According to r2SCAN, Ag₂Al (space group I4/mmm) has a DOS within ~0.2 eV of EF of 0.209 states/eV per atom and a ⟨vF⟩ of 12.54 10⁵ m/s.

According to PBEsol, AlCaZn (space group P6̄2m) has a DOS within ~0.2 eV of EF of 0.459 states/eV per atom, an arithmetic mean of the Voigt and Reuss shear moduli of 37.54 GPa, an E_VRH of 91.35 GPa, a second-order elastic constant C11 of 91.48 GPa, a second-order elastic constant C12 of 31.04 GPa and a second-order elastic constant C13 of 36.70 GPa.

At the HSE06+D3(BJ) level, YBi3Se4F4 (space group P3m1) shows a second-order elastic constant C33 of 28.85 GPa, a second-order elastic constant C44 of 24.41 GPa, a highest phonon frequency at q = 0 for the cell used in the calculation of 387.6 cm-1, an excess enthalpy over a mechanical mixture of P3m1 BiSeF and P3m1 YSeF of -16.11 meV per atom, a ν_VRH of 0.266 and a longitudinal sound velocity vl (polycrystalline) of 3.103 km s⁻¹.

At the HSEsol level, BaBi₂Zn₂ (space group Fmmm) shows a DOS within ~0.4 eV of EF of 0.218 states/eV per atom.